Calculated properties

Task: estimate the HSE06 result for antisite Ga on the As sublattice next to substitutional B on the Ga site in ZB gallium arsenide (charge -1, spin 1/2, about Cs symmetry, nucleus: As with 4 Ga at 2.45 to 2.46 Å, 4.1 Å from the atom with the most spin, mean of 2 alike) (remark: the isotropic part lacks core polarization; in a test radical the isotropic part was over 25% off the all-electron value).
Answer: ⁷⁵As isotropic hfcc 13.2 MHz and axial hyperfine interaction parameter b for ⁷⁵As (where A∥ = a + 2b) 6.92 MHz